Calculated properties

Ba2YO3 (I4mm) by r2SCAN+rVV10 (remark: the magnetic order is undecided) => maximum magnetic moment on an individual atom 0.06 μB, magnetization 0.09 T, modulus of the electron spin polarization P(EF) 34 %
hexagonal TiB3O6 (P63/m) by r²SCAN => modulus of rigidity 24 GPa, Young modulus 56 GPa
ZrTiSi (I4/mmm) by GGA-PBEsol => net magnetization 0.00 μ_B/atom
monoclinic LiLa2BiO6 (P21/c), (11-3) facet by r²SCAN => γ_surf 0.96 J/m²
RbScO(CN2) (P4/nmm), (001) surface by r2SCAN+rVV10 => γ_surf 0.26 J/m²
Hf11Nb5N16 (I4mm), neutral N vacancy, N-rich by GGA-PBEsol => defect formation energy 1.24 eV
rhombohedral NiIr3Pt3Ag3 (R-3m), (0001) facet by r²SCAN => vacuum work function 4.89 eV
Rb5CuSb2 (R-3m), (10-11) surface by band alignment in G0W0 (on r2SCAN's bands) => G₀W₀ ionisation potential (IP) 2.52 eV, electron affinity χ at the G_0W_0 level 0.81 eV
zircon-type NbBO4 by r2SCANh => net magnetization 0.00 μ_B/atom
tetragonal Sr4As2Se (I-42d) by r²SCAN => volume per atom 30.2 Å3/atom
NiCo4Te10 (C2/m) by GGA-PBEsol => crystallographic density Dx 8.08 g/cm^3, formation energy ΔEcp relative to the most competing phases 20 meV/atom, density of states at the Fermi energy 0.51 per eV per atom
triclinic ordered Rb0.5Na0.25Li0.25Sr0.125Ca0.875I3 (P1) by r2SCAN+rVV10 => crystallographic density Dx 3.69 g/cm^3, formation energy ΔEcp relative to the most competing phases 30 meV/atom, E_coh per atom 3.26 eV per atom
Tl3Al5O12 (Ia-3d), neutral O vacancy, O-rich by r²SCAN => defect formation energy 3.92 eV
rhombohedral Pt2Se3 (R-3m) by r2SCAN+rVV10 => net magnetization 0.00 μ_B/atom
V4Pd2C3 (P-3m1) by LDA => volume per atom 10.4 Å3/atom
Cs2Na2SnSi11As10P2 (Pm) by r²SCAN => bulk elastic modulus 28 GPa